{"compound": "isolated Ni atom on defective free-standing ML 1H-MoSe₂ (one V_Se, upper Se sublayer)", "method": "RPBE on r²SCAN+rVV10 geometries", "remark": "the same calculation in r2SCAN+rVV10 missed its lab check", "binding energy at the most stable site, relative to the free atom (positive = bound) [eV]": 3.63, "E_TS (through-sheet penetration, free atom = 0) [eV]": -0.82, "energy change from an adatom on the pristine sheet to the most stable site [eV]": -1.37, "energy difference between the penetration transition state and an adatom on the pristine sheet, positive if the transition state is higher [eV]": 1.44}
{"compound": "copper (Cu)", "space_group": "Fm-3m, cubic", "system": "pair of substitutional silicon atoms on the Cu sublattice, separated by 2.72 Å, their lattice sites by 2.53 Å, 4 host atoms adjacent to both, 108-site supercell", "method": "RPBE on rescaled r²SCAN geometries", "remark": "the same calculation in r2SCAN missed its lab check on indium's pairs in Cu and Ag", "binding energy (positive for attraction) [eV]": -0.130}
{"compound": "single Co atom on freestanding 1H-WSe₂ monolayer with an Se divacancy formed by removing the top and bottom Se atoms of one column", "method": "HSE06+rVV10 on r²SCAN+rVV10 geometries", "remark": "the same calculation in r2SCAN+rVV10 missed its lab check", "binding energy at the most stable site, relative to the free atom (positive = bound) [eV]": 2.77, "E_TS (through-sheet penetration, free atom = 0) [eV]": -0.71, "energy change from an adatom on the pristine sheet to the most stable site [eV]": -1.98, "energy difference between the penetration transition state and an adatom on the pristine sheet, positive if the transition state is higher [eV]": 0.08}
{"compound": "single V atom on freestanding monolayer h-BN with a divacancy", "method": "RPBE on r²SCAN+rVV10 geometries", "remark": "the same calculation in r2SCAN+rVV10 missed its lab check", "binding energy at the most stable site, relative to the free atom (positive = bound) [eV]": 7.50, "E_TS (through-sheet penetration, free atom = 0) [eV]": -6.88, "energy change from an adatom on the pristine sheet to the most stable site [eV]": -7.22, "energy difference between the penetration transition state and an adatom on the pristine sheet, positive if the transition state is higher [eV]": -6.60}
{"compound": "one sodium atom on an unsupported, defect-free monolayer of 1T-SnS₂", "method": "HSE06+rVV10 on r²SCAN+rVV10 geometries", "remark": "the same calculation in r2SCAN+rVV10 missed its lab check", "binding energy at the most stable site, relative to the free atom (positive = bound) [eV]": 2.20, "E_TS (through-sheet penetration, free atom = 0) [eV]": 1.81}
{"compound": "single Zn atom on freestanding 1T-SnS₂ monolayer with two S vacancies at nearest sites on opposite faces", "method": "RPBE on r²SCAN+rVV10 geometries", "remark": "the same calculation in r2SCAN+rVV10 missed its lab check", "binding energy at the most stable site, relative to the free atom (positive = bound) [eV]": 0.12, "E_TS (through-sheet penetration, free atom = 0) [eV]": 0.59, "energy change from an adatom on the pristine sheet to the most stable site [eV]": 0.23, "energy difference between the penetration transition state and an adatom on the pristine sheet, positive if the transition state is higher [eV]": 0.95}
{"compound": "single W atom adsorbed on a free-standing 1H-MoS₂ monolayer containing one substitutional Nb at one Mo site", "method": "r²SCAN+rVV10", "remark": "this method missed its lab check; a lower state that displaces an atom of the sheet isn't counted", "binding energy at the most stable site, relative to the free atom (positive = bound) [eV]": 4.13, "most favorable site energy measured from bulk tungsten [eV]": 4.23, "energy change from an adatom on the pristine sheet to the most stable site [eV]": -2.21}
{"compound": "lone tungsten (W) atom on free-standing monolayer h-BN with a six-atom vacancy (one ring) singly H-terminated at each of 6 rim atoms", "method": "RPBE on r²SCAN+rVV10 geometries", "remark": "the same calculation in r2SCAN+rVV10 missed its lab check; a lower state that displaces an atom of the sheet isn't counted", "binding energy at the most stable site, relative to the free atom (positive = bound) [eV]": 0.01, "energy change from an adatom on the pristine sheet to the most stable site [eV]": -0.13}
{"compound": "single Pb atom on freestanding 1H-TaS₂ monolayer with an S divacancy formed by removing the top and bottom S atoms of one column", "method": "RPBE on rev-vdW-DF2 geometries", "remark": "the same calculation in r2SCAN+rVV10 missed its lab check; a lower state that displaces an atom of the sheet isn't counted", "binding energy at the most stable site, relative to the free atom (positive = bound) [eV]": 3.14, "energy change from an adatom on the pristine sheet to the most stable site [eV]": -0.14}
{"compound": "single Ta atom on freestanding pristine monolayer 1H-MoTe₂", "method": "r²SCAN+rVV10", "remark": "this method missed its lab check", "binding energy at the most stable site, relative to the free atom (positive = bound) [eV]": 6.43, "most favorable site energy measured from bulk tantalum [eV]": 1.87}
{"compound": "one Cl atom on free-standing monolayer h-BN with a divacancy", "method": "rev-vdW-DF2 on r²SCAN+rVV10 geometries", "remark": "barely checked against measurements", "binding energy at the most stable site (relative to the free atom, positive if bound) [eV]": 4.08, "energy relative to ½ Cl2 (at its deepest site) [eV]": -2.66, "energy relative to an adatom on the pristine sheet (at its deepest site) [eV]": -3.33}
{"compound": "single Fe adatom on freestanding single-layer h-BN with an N-centred tetravacancy (central N and its three neighbours removed)", "method": "rev-vdW-DF2 on r²SCAN+rVV10 geometries", "remark": "the same calculation in r2SCAN+rVV10 missed its lab check", "binding energy at the most stable site, relative to the free atom (positive = bound) [eV]": 6.82, "E_TS (through-sheet penetration, free atom = 0) [eV]": -6.79, "energy change from an adatom on the pristine sheet to the most stable site [eV]": -6.53, "energy difference between the penetration transition state and an adatom on the pristine sheet, positive if the transition state is higher [eV]": -6.50}
{"compound": "Ir adatom on a free-standing 1T-HfS₂ monolayer containing a single top-layer S vacancy", "method": "r²SCAN+rVV10", "remark": "this method missed its lab check", "binding energy at the most stable site, relative to the free atom (positive = bound) [eV]": 6.64, "E_TS (through-sheet penetration, free atom = 0) [eV]": -4.91, "most favorable site energy measured from bulk iridium [eV]": 0.94, "relative energy of the pass-through transition state (zero: Ir atom in its bulk) [eV]": 2.67, "energy change from an adatom on the pristine sheet to the most stable site [eV]": -1.78, "energy difference between the penetration transition state and an adatom on the pristine sheet, positive if the transition state is higher [eV]": -0.05}
{"compound": "single Ni adatom on freestanding graphene with a divacancy passivated by 4 H atoms, one per edge atom", "method": "rev-vdW-DF2 on r²SCAN+rVV10 geometries", "remark": "the same calculation in r2SCAN+rVV10 missed its lab check", "binding energy at the most stable site, relative to the free atom (positive = bound) [eV]": 2.33, "E_TS (through-sheet penetration, free atom = 0) [eV]": -1.58, "energy change from an adatom on the pristine sheet to the most stable site [eV]": -0.82, "energy difference between the penetration transition state and an adatom on the pristine sheet, positive if the transition state is higher [eV]": -0.07}
{"compound": "one Bi atom on free-standing monolayer 1H-MoS2 with two neighbouring empty S columns", "method": "rev-vdW-DF2 on r²SCAN+rVV10 geometries", "remark": "the same calculation in r2SCAN+rVV10 missed its lab check", "binding energy at the most stable site, relative to the free atom (positive = bound) [eV]": 3.16, "E_TS (through-sheet penetration, free atom = 0) [eV]": 0.47, "energy change from an adatom on the pristine sheet to the most stable site [eV]": -2.76, "energy difference between the penetration transition state and an adatom on the pristine sheet, positive if the transition state is higher [eV]": 0.88}
{"compound": "single Mn atom on freestanding 1H-WS₂ monolayer with an S divacancy formed by removing the top and bottom S atoms of one column", "method": "HSE06+rVV10 on r²SCAN+rVV10 geometries", "remark": "the same calculation in r2SCAN+rVV10 missed its lab check", "binding energy at the most stable site, relative to the free atom (positive = bound) [eV]": 2.52, "E_TS (through-sheet penetration, free atom = 0) [eV]": 2.33, "energy change from an adatom on the pristine sheet to the most stable site [eV]": -2.19, "energy difference between the penetration transition state and an adatom on the pristine sheet, positive if the transition state is higher [eV]": 2.66}
{"compound": "Ir", "space_group": "Fm-3m", "system": "H-O pair (interstitial H and O off-centre on a vacant Ir site), 108-site supercell, 2.38 Å apart, sharing no host neighbours, H beside 3 Ir, O beside 3 Ir", "method": "PBEsol on rescaled r²SCAN geometries", "remark": "not checked against measurements; may include binding to the vacancy beside O", "binding energy (positive for attraction) [eV]": 0.918}
{"compound": "one Ni atom on a free-standing 1H-WSe₂ sheet missing one complete WSe_6 trigonal prism", "method": "HSE06+rVV10 on r²SCAN+rVV10 geometries", "remark": "the same calculation in r2SCAN+rVV10 missed its lab check; the empty opening is metastable", "binding energy at the most stable site, relative to the free atom (positive = bound) [eV]": 4.55, "energy change from an adatom on the pristine sheet to the most stable site [eV]": -2.77}
{"compound": "Nb adatom on free-standing O-doped 1H-MoS₂ monolayer (one upper-face S replaced by O)", "method": "rev-vdW-DF2 on r²SCAN+rVV10 geometries", "remark": "the same calculation in r2SCAN+rVV10 missed its lab check; a lower state that displaces an atom of the sheet isn't counted", "binding energy at the most stable site, relative to the free atom (positive = bound) [eV]": 3.71, "energy change from an adatom on the pristine sheet to the most stable site [eV]": -0.74}
{"compound": "isolated Fe atom on substrate-free 1H-WSe₂ single layer with two side-by-side through-thickness Se divacancies", "method": "RPBE on r²SCAN+rVV10 geometries", "remark": "the same calculation in r2SCAN+rVV10 missed its lab check", "binding energy at the most stable site, relative to the free atom (positive = bound) [eV]": 3.34, "E_TS (through-sheet penetration, free atom = 0) [eV]": -2.36, "energy change from an adatom on the pristine sheet to the most stable site [eV]": -2.51, "energy difference between the penetration transition state and an adatom on the pristine sheet, positive if the transition state is higher [eV]": -1.53}
{"compound": "one Cu atom on free-standing graphene with a trivacancy", "method": "r²SCAN+rVV10", "remark": "this method missed its lab check", "binding energy at the most stable site, relative to the free atom (positive = bound) [eV]": 5.65, "most favorable site energy measured from bulk copper [eV]": -1.51, "energy change from an adatom on the pristine sheet to the most stable site [eV]": -5.02}
{"compound": "one Cs atom on free-standing pristine monolayer h-BN", "method": "HSE06+rVV10 on r²SCAN+rVV10 geometries", "remark": "the same calculation in r2SCAN+rVV10 missed its lab check", "binding energy at the most stable site, relative to the free atom (positive = bound) [eV]": 0.28, "E_TS (through-sheet penetration, free atom = 0) [eV]": 13.68}
{"compound": "one Nb atom on free-standing monolayer h-BN with a single B vacancy whose 3 rim atoms are replaced by O", "method": "r²SCAN+rVV10", "remark": "this method missed its lab check", "binding energy at the most stable site, relative to the free atom (positive = bound) [eV]": 1.15, "E_TS (through-sheet penetration, free atom = 0) [eV]": 0.63, "most favorable site energy measured from bulk niobium [eV]": 5.61, "relative energy of the pass-through transition state (zero: Nb atom in its bulk) [eV]": 7.40, "energy change from an adatom on the pristine sheet to the most stable site [eV]": -0.22, "energy difference between the penetration transition state and an adatom on the pristine sheet, positive if the transition state is higher [eV]": 1.56}
{"compound": "one Pd atom on free-standing graphene with a six-atom hole (one ring) whose 6 rim atoms are replaced by O", "method": "r²SCAN+rVV10", "remark": "this method missed its lab check", "binding energy at the most stable site, relative to the free atom (positive = bound) [eV]": 1.71, "E_TS (through-sheet penetration, free atom = 0) [eV]": -0.59, "most favorable site energy measured from bulk palladium [eV]": 2.73, "relative energy of the pass-through transition state (zero: Pd atom in its bulk) [eV]": 3.85, "energy change from an adatom on the pristine sheet to the most stable site [eV]": -0.19, "energy difference between the penetration transition state and an adatom on the pristine sheet, positive if the transition state is higher [eV]": 0.93}